BaMgZn2F8 (space group P-1, #2), electron transport; r²SCAN + spin-orbit coupling; Seebeck coefficient at 600 K (doping 1e+18 per cm³) -508 μV/K; Seebeck coefficient at 600 K (doping 1e+19 per cm³) -312 μV/K; Seebeck coefficient at 600 K (doping 1e+20 per cm³) -134 μV/K
zinc antimonite (ZnSb2O4) (space group P42/mbc, #135), electron transport; r²SCAN + spin-orbit coupling; Seebeck coefficient at 600 K (doping 1e+18 per cm³) -710 μV/K; Seebeck coefficient at 600 K (doping 1e+19 per cm³) -512 μV/K; Seebeck coefficient at 600 K (doping 1e+20 per cm³) -315 μV/K; Seebeck coefficient at 600 K (doping 1e+21 per cm³) -127 μV/K
Ba2TeSe3 (space group Immm, #71), electron transport; HSE06 + spin-orbit coupling; Seebeck coefficient at 600 K (doping 1e+18 per cm³) -2 μV/K; Seebeck coefficient at 600 K (doping 1e+19 per cm³) -2 μV/K; Seebeck coefficient at 600 K (doping 1e+20 per cm³) -1 μV/K; Seebeck coefficient at 600 K (doping 1e+21 per cm³) -1 μV/K
Ba8ZrTi7O24 (space group I4mm, #107), hole transport; HSE06 + spin-orbit coupling; Seebeck coefficient at 600 K (doping 1e+18 per cm³) 712 μV/K; Seebeck coefficient at 600 K (doping 1e+19 per cm³) 514 μV/K; Seebeck coefficient at 600 K (doping 1e+20 per cm³) 316 μV/K; Seebeck coefficient at 600 K (doping 1e+21 per cm³) 126 μV/K